Compound  Symmetry  experiment  Theory  Remark  E_f [eV per atom]
Al₃In₃P₄As₂  P3m1  -  SCAN  doubtful: it includes the strain energy of another functional's geometry  -0.48
Ta₄SnC₂P  P6̄m2  -  LAK  -  -0.53
ordered Mg₀.₂Hg₀.₈S  R3m  -  DFT-HSE06  -  -0.51
Cd3GeN  Pm-3m  -  DFT-PBEsol  -  0.51
MgIn4GaO8  R3m  -  DFT-HSE06  -  -1.71
ScHfP₂  R3̄m  -  DFT-HSE06  doubtful: it includes the strain energy of another functional's geometry  -1.58
MgCd₂STe₂  Cm  -  SCAN+rVV10  -  -0.74
ordered ZnS₀.₅Se₀.₂₅Te₀.₂₅  P4mm  -  AM05  -  -0.31
Rb3KH4  Cmmm  -  DFT-r2SCAN  -  -0.26
NiAs-type magnesium telluride  P6₃/mmc  MgTe (phase not stated): formation enthalpy = -209.3 kJ/mol (298.15 K)  RPA@r2SCAN  -  -1.07
ordered Ag₂Si₀.₅Ge₀.₅S₃  Cm  -  SCAN+rVV10  doubtful: it includes the strain energy of another functional's geometry  -0.36
MoCo3Si4  R3  -  DFT-HSE06  -  -0.22